HfZrO4 (space group Pmmn), (100) surface, 3.6 Å film by HSE06@PBE -> E_vac − E_VBM 7.3 eV
cubic palladium monosilicide (space group P2₁3) by WC -> mean density of states in a window of roughly ±0.2 eV centred on EF 0.303 states/eV per atom